crystal  symmetry  functional  remark  volume per atom [Å^3/atom]
Fr2TlIn3Cl6  Amm2  r²SCAN  doubtful: the cells may differ in a second way, such as a distortion that only some of them made, so their differences needn't come from the stated change  37.5
PbTiAlSnO6  Pm  SevenNet-l3i5 (machine-learned potential)  -  13.0